Calculated properties

Compound  Space group  System  Method  Remark  Ionization potential [eV]  experiment
orthorhombic FrAgS  Cmcm  (010) surface, slab thickness = 13.7 Å  LDA  -  3.73  -
monoclinic Bi2Sb2Se3Te3  P2/m  2D sheet, number of layers: 1  HISS+SOC  -  5.71  -
cubic YFeF6  Fm-3m  (001) surface, slab thickness = 12.3 Å  PBEsol  -  7.05  -
CdSnO3  P21/m  (010) surface, 11.4 Å film  SCAN  -  5.98  -
hexagonal Cd2ZnS3  P6_3mc  (10-10) surface, slab thickness = 10.4 Å  r2SCAN  -  6.08  -
orthorhombic Y2SSe2  Immm  (010) surface, slab thickness = 8.4 Å  WC  -  5.36  -
SrSbS2I  P21/m  (010) surface, 10.5 Å film  HISS  -  6.01  -
orthorhombic Pb2SeTe  Pmn2_1  (100) surface, slab thickness = 11.1 Å  HSEsol  -  4.96  -
orthorhombic ScPoBr  Pmmn  2D sheet, 2 ML  r²SCAN+D3(BJ)-ATM  -  4.90  -
AmCl3  P63/m  (0001) surface, 8.2 Å film  LDA+U  -  7.10  -
Ba3SiI2  Fddd  (010) surface, 3.5 Å film  HISS  -  2.87  -
monoclinic Sn2GeSi2  C2/m  (001) surface, 11.5-Å-thick slab passivated with hydrogen  HSE06  -  4.67  -
KCoCl3  -  film, in (10-10) orientation,, thickness ≈ 12 Å, indices referred to the ordered cell, Cs substituted for the outermost K  r2SCAN  -  4.73  -
FrKCl2  R-3m  (11-20) surface, 7.0 Å film  HSE06  -  6.20  -
WMoS3Se  Pmc21  sheet, 2 layers  r²SCAN+D3(BJ)  doubtful  5.83  -
Mg2Al2S3Te2  P-3m1  sheet, 2 layers  HSE06+D3  -  5.78  -
wurtzite cadmium selenide  -  (10-10) surface, slab thickness = 11.2 Å  PBEsol  -  5.69  CdSe (wurtzite, P63mc): ionisation energy = 6.62 eV (photothreshold)
Pb5S3SeTe  Imm2  (100) surface, 4.3 Å film  PBEsol  -  4.27  -
LiPoO2Br  P21/m  (010) surface, 8.2 Å film  r²SCAN+rVV10  -  6.62  -
monoclinic KCaBrI2  P2_1/m  (010) surface, slab thickness = 9.1 Å  HSE03  -  6.63  -
orthorhombic GaAl2PSb2  Imm2  (100) surface, slab thickness = 8.4 Å  LDA  -  5.26  -
KBiSSe  R3m  (11-20) surface, 6.2 Å film  WC  -  4.48  -
trigonal ScPbIO6  P312  (11-20) surface, slab thickness = 10.7 Å  LDA  -  7.28  -
orthorhombic AgInS2 (AIS)  Pna2_1  (100) surface, slab thickness = 14.0 Å  HSEsol  -  6.37  -